compound & symmetry & case & theory & unit cell dimension a [Å] & lattice parameter c [Å] & average distance from the impurity site to the 6 nearest atoms [Å] & relative change in mean atomic volume [%] \\
\hline
Ba2NCl & R-3m & S substituting for Cl, 1 in 7 & DFT (r2SCAN) & 4.138 & 22.44 & 3.215 & -0.231 \\